First-principles data

Formula & Space group & System & Theory & Mean distance to the nearest neighbour [Å] & Distance between the film's outermost nuclei [Å] & Shortest distance between two atoms [Å] \\
\hline
SrPtZnGa & R3m & (11-20) surface, 4.4 Å film & DFT (PBEsol) & 2.628 & 2.790 & 2.472 \\
CNNbTi & P3m1, no. 156 & (11-20)-oriented surface, 7.4 Å film & DFT (PBEsol) & 2.057 & 5.795 & 1.932 \\
ordered Zr0.25Hf0.75O2 & Cmmm, no. 65 & (100)-oriented surface, 10.3 Å film & r2SCAN meta-GGA & 2.018 & 9.436 & 1.964 \\
CoP2PtW2 & Pmn21, no. 31 & (100)-oriented surface, 4.0 Å film & DFT (PBE) & 2.360 & 2.735 & 2.228 \\